Computed values

compound & symmetry & case & theory & calculated band-gap energy [eV] \\
\hline
La$_2$YPt$_2$ & R$\bar{3}$, no. 148 & - & DFT-r2SCAN & 0.00 \\
Sr$_{16}$Hf$_7$TeO$_{32}$ & Pm, no. 6 & treated as non-magnetic & PBE0 & 3.89 \\